First-principles data

We ran r2SCAN meta-GGA on an O vacancy complexed with H in an interstitial position in C-type Sc$_2$O$_3$ (q = -1) (remark: such values missed their lab check, which had only other elements) and found that its initial-state shift in Sc 2p core-electron binding energy (ΔCEBE) from its perfect-crystal value, for a single atom 4.6 Å from the defect center is -0.37 eV and its initial-state shift in Sc 2p core-electron binding energy (ΔCEBE) from its perfect-crystal value, for a single atom 4.8 Å from the defect center is -0.38 eV.